L12 Ni₃Si / MACE-MPA-0 (machine-learned potential) / longitudinal sound speed in the polycrystalline material 6.565 km/s / polycrystalline transverse sound velocity 3.507 km/s / Debye temperature from elastic wave velocities 528.1 K